* CsNaMo2O4 (R-3m), temperature: 300, mass of: Cs, mass: 39.0: Boltzmann equation in PET-OMat, on a structure that the potential relaxed and DFT didn't, with Cs's mass set to 39 MLIP-BTE ⟨κl⟩ at room temperature with one element assigned a different mass 5.56 W/m-K, directionally averaged lattice thermal conductivity of the isotopically pure crystal at room temperature from the Boltzmann transport equation using a machine-learned interatomic potential, with a modified mass for one element 5.65 W/m-K, mean relative phonon linewidth at room temperature (BTE, machine-learning potential, one element's mass changed) 4.96 %, relative coherence contribution to the lattice thermal conductivity at room temperature (BTE, machine-learned potential, mass of one element modified) 4.88 %, relative contribution of four-phonon processes to the scattering of heat-carrying modes at room temperature, from the Boltzmann transport equation with a machine-learned potential and one element's atomic mass modified 12.5 %, Λ50 at room temperature (phonon BTE, MLIP, mass of one element changed) 7.5 nm
* CsBaLaTe7 (Cmcm): rev-vdW-DF2 ΔHf -0.93 eV per atom
* half-Heusler YNiBi(110) surface, nonmagnetic calculation: r²SCAN γ_surf 1.21 J m-2
* ZnBeSe2 (P-4m2): TASK computed bandgap energy 3.99 eV
* Pb2O3 (lead sesquioxide) (P21/c): HSE computed smallest direct gap 2.27 eV, crystallographic density Dx 9.84 g/cm³, energy relative to the most stable decomposition products 28 meV per atom [observed: density 10.05 g/cm³ (monoclinic)]
* YRhTe (F-43m): HSE computed smallest direct gap 0.89 eV
* tetragonal thallium(I) fluoride (P4/nmm): rev-vdW-DF2 net magnetization 0.00 μB/atom
* MgSi2H2Br2 (R-3m), temperature: 300: r²SCAN+rVV10 largest principal value of the lattice thermal conductivity tensor at room temperature from r²SCAN with van der Waals interactions 6.2 W/m-K, directionally averaged lattice thermal conductivity κl at room temperature for a monoisotopic composition (Peierls–Boltzmann equation, r2SCAN) 4.50 W/m-K, 4-phonon to total scattering rate ratio for heat-carrying modes (phonon BTE, r2SCAN, 300 K) 23.0 %, thermal-conductivity-weighted median phonon mean free path at room temperature from r2SCAN BTE calculations 12.9 nm
* Pd4Ag3Zn (R-3m), spin-orbit: if heavy: phonons alone in r²SCAN, at 300 K phonon-limited electrical resistivity at room temperature (r2SCAN, including any spin-orbit correction) 2.86 μΩ cm, electronic mean free path ℓ at room temperature from r²SCAN, with any spin–orbit coupling correction included 39.9 nm
* W2ReTc (P42/mmc): r²SCAN crystallographic density Dx 17.64 g/cm³, cohesive energy per atom 7.35 eV per atom, Fermi-level density of states 0.923 per eV per atom
* RbBa2TiO4F (I4/mcm): HSE computed smallest direct gap 5.34 eV
* La6Ga24Sb29 (P-3m1): GGA-PBEsol incompressibility 51 GPa